Computed values

## BaAg (Cmcm)
PBEsol results
shear modulus of elasticity: 12 GPa
Young's modulus (Y): 31 GPa

## Ce$_2$Os$_3$Si (R-3m)
r2SCAN results
shear modulus of elasticity: 20 GPa
Young's modulus (Y): 59 GPa

## Bi3Al3Mo2Se13 (P312)
HSE06+D3 results
V/N: 24 Å3/atom

## LaRuAl (P4/nmm)
r2SCAN results
total magnetic moment per atom: 0.0 μB/atom

## UZr$_3$C$_4$ (Cmmm)
r2SCAN results
remark: the magnetic order is undecided
total magnetic moment per atom: 0.0 μB/atom

## BiV4O8(AsO4)3 (P-4)
r2SCAN+rVV10 results
crystal density: 4.84 g/cc
E$_{hull}$ (compound itself excluded from the hull): 114 meV per atom
cohesion energy: 4.95 eV per atom

## Mg$_6$SnO$_8$ (Fm-3m)
G0W0 from r2SCAN (with r2SCAN's spin-orbit coupling added) results
calculated direct bandgap E$_g$,dir (G0W0 with SOC): 6.84 eV
calculated difference between the direct and fundamental band gaps (G0W0+SOC): 0.00 eV

## K$_8$HfNb$_7$O$_{24}$ (R3m), V$_\text{O}^{0}$, O-rich conditions
r2SCAN results
energy of formation: 0.1 eV

## Nb11RuSi24 (C222)
r2SCAN results
crystal density: 5.50 g/cc
E$_{hull}$ (compound itself excluded from the hull): 184 meV per atom
cohesion energy: 5.61 eV per atom
density of states at the Fermi level: 0.36 per eV per atom

## La$_6$PtBr$_{10}$ (P-1)
the study of doping limits (r2SCAN+rVV10, against HSE06's band edges) results
p-type Fermi-level pinning energy above the valence-band maximum: -0.36 eV

## PtCO3 (P21/m)
HSE06+D3 results
V/N: 12 Å3/atom

## La2CuCoO6 (P21/c)
r2SCAN results
bulk modulus B: 169 GPa

## Sc$_7$C$_5$ (C2/m)
r2SCAN+rVV10 results
V/N: 14 Å3/atom

## CdBe$_4$Te$_5$ (P2$_1$)
r2SCAN+rVV10 results
V/N: 24 Å3/atom

## LiZnBeAlS$_4$ (I-4)
r2SCAN results
r2SCAN electronic dielectric constant: 4.65

## BaNb$_2$O$_4$ (Cmm2), H$_\text{i}$
r2SCAN, against HSE06's band edges results
defect formation energy of interstitial hydrogen in the +1 charge state for E$_F$ at the top of the valence band: 1.65 eV

## CaMgBiI (P-3m1)
r2SCAN+rVV10 results
total magnetic moment per atom: 0.0 μB/atom

## WAlC$_2$ (P6$_3$/mmc), (10-13) surface plane
r2SCAN results
E$_{surf}$: 1.9 J/m²

## InNb$_3$O$_8$ (P2$_1$/m)
r2SCAN results
total magnetic moment per atom: 0.0 μB/atom

## BiSc4IrSb4I30 (P1)
r2SCAN+rVV10 results
V/N: 40 Å3/atom

## aktashite (Cu$_6$Hg$_3$As$_4$S$_{12}$), (13-44) surface plane
r2SCAN results
remark: may be polar
E$_{surf}$: 0.3 J/m²

## Mg$_{13}$Cd$_7$Zn$_{14}$SnSe$_{35}$ (P1)
HSEsol results
crystal density: 4.65 g/cc

## La$_4$Ni$_3$IrAl$_4$ (Pm), (101) surface plane
r2SCAN results
r2SCAN E$_{ads}$(CH$_4$, molecular): -0.16 eV

## Be$_2$Ta$_3$N$_4$ (P6$_3$/mmc)
r2SCAN results
total magnetic moment per atom: 0.0 μB/atom

## KCuS4 (C2/c), Ni on Cu's site
r2SCAN, against HSE06's band edges results
position of the defect's donor level below E$_{CBM}$: 1.98 eV
E$_A$ − E$_V$ of the dopant: 1.45 eV
depth of the defect's deepest level from the nearer band edge: 1.17 eV

## LaIr$_2$InN (Cmcm), (111) surface plane
r2SCAN results
E$_{surf}$: 1.1 J/m²

## V2O5 (P42/mbc)
r2SCAN+U results
crystal density: 2.94 g/cc
E$_{hull}$ (compound itself excluded from the hull): 22 meV per atom
lab value: V2O5 (shcherbinaite, Pmmn): density 3.36 g/cm³ (synthetic)

## Li$_3$Ni$_2$Zn$_8$ (I-43m)
r2SCAN results
V/N: 13 Å3/atom

## La2NiAg2 (I4/mmm), (105) surface
RPBE results
E$_{ads}$(H) from RPBE: -0.42 eV

## Rb$_3$As$_2$Br$_9$ (P-3m1)
r2SCAN+rVV10 results
V/N: 32 Å3/atom

## Y2BiInO7 (C2221)
r2SCAN results
total magnetic moment per atom: 0.0 μB/atom

## TaFeSn (F-43m), (111) surface plane
r2SCAN results
E$_{surf}$: 2.0 J/m²